rSCAN run on (11-20) CuPt-ordered In2PAs surface [R3m], 4.2 Å film finished: ionization potential (IP) = 5.52 eV
DFT-PBEsol run on (0 0 1) rock-salt PbS surface, 8.8 Å film finished: γ_surf = 0.32 J/m^2
DFT (LDA) run on BiSb3S3Te3 [Cm], 2D sheet, 2 layers (remark: doubtful) finished: CBM depth below vacuum = 5.64 eV
PET-OMAD-S (machine-learned potential) run on (1 0 0) NaScZn4N4 surface [P2/m], 5.8 Å film finished: γ_surf = 0.74 J/m^2
DFT (LDA) run on (0 1 0) InAlN2 surface [Pmc21], 5.8 Å film finished: theoretical energy band gap = 1.08 eV [observed: Al0.5In0.5N (alloy, wurtzite, P63mc): optical gap 2.56 eV (film, sputtered on sapphire, degenerate n-type 10^20-10^21 cm-3, Burstein-Moss shifted)]
DFT-PBEsol run on AlCu [P63/mmc], copper-site gold, 5.56% Au finished: DOS within ~0.4 eV of E_F = 0.237 states/eV per atom
PET-OMAD-S (machine-learned potential) run on TiSSe [P3m1] (remark: doubtful: it includes the strain energy of another functional's geometry) finished: ΔE_f = -1.26 eV per atom
hybrid DFT (HSE06) run on nadorite (PbSbO2Cl), (1 0 0) facet, 8.5 Å film finished: ionization potential (IP) = 6.36 eV
DFT-PBEsol run on Ge3Si3N8 [R3], neutral silicon-on-germanium antisite, 28-atom cell, from the pure elements (remark: doubtful: it includes the strain energy of another functional's geometry) finished: defect formation energy = -2.50 eV
SevenNet-l3i5 (machine-learned potential) run on RuNiSnSi [Pmn21] finished: G_Hill = 38.11 GPa, polycrystalline Young's modulus (Hill) = 105.3 GPa, highest Γ-point phonon frequency of the simulation cell = 380.6 cm-1
DFT (r2SCAN) run on L12 NbZn3, zinc-site aluminum, 1 in 24 (remark: doubtful: it includes the strain energy of another functional's geometry) finished: substitution energy = -0.74 eV
DFT-PBE run on (1 1 0) CrNbO4 surface [I41md], 4.7 Å film finished: magnetic moment = 0.50 μB per atom
HSE06@PBE run on orthorhombic tridymite (SiO2) [C2221], (1 1 0) facet, 13.2 Å film finished: CBM depth below vacuum = 4.35 eV [observed: SiO2 (amorphous): electron affinity 0.9 eV (300 K, approximate)]
DFT (LDA) run on Be2BrCl3 [Cm] finished: electron band mass = 0.34 mₑ
DFT-PBE run on Ti2NO [R-3m], (11-20) surface, 6.0 Å film finished: DOS within ~0.2 eV of E_F = 0.829 states/eV per atom
DFT-PBEsol run on Na2SiO3 [Cmc21], neutral Na vacancy, 36-atom cell, from the pure elements finished: defect formation energy = 4.27 eV
DFT-PBE run on zinc-blende SiGe [F-43m], (110) surface, 5.9 Å film, hydrogen-capped finished: ionization potential (IP) = 4.80 eV
DFT (LDA) run on (1 0 0) Al5P4As surface [I-4], 4.4 Å film (remark: doubtful: it includes the strain energy of another functional's geometry) finished: γ_surf = 1.33 J/m^2
PET-OMat-S (machine-learned potential) run on La2TiBiO6 [R3], titanium-site tin, 1 in 4 finished: substitution energy = 4.50 eV
DFT-PBEsol run on (1 0 0) D0a TaNi3 surface, 4.3 Å film (remark: doubtful: it includes the strain energy of another functional's geometry) finished: γ_surf = 2.79 J/m^2
r2SCAN+D3(BJ) run on W2Mo2S5Se3 [Cm] finished: theoretical direct band gap = 1.649 eV
DFT-PBE run on (11-20) Ti2CN surface [R-3m], 6.1 Å film finished: DOS within ~0.2 eV of E_F = 0.559 states/eV per atom
HSE06@PBE run on (1 0 0) GaNbO4 surface [I-4m2], 5.7 Å film finished: CBM depth below vacuum = 3.82 eV
HSE06@PBE run on (0001) InGaO3 surface [R-3], 18.8 Å film finished: theoretical direct band gap = 3.265 eV [observed: bulk InGaO3 (β-Ga2O3 type, C2/m): band gap 3.3 eV (approximate)]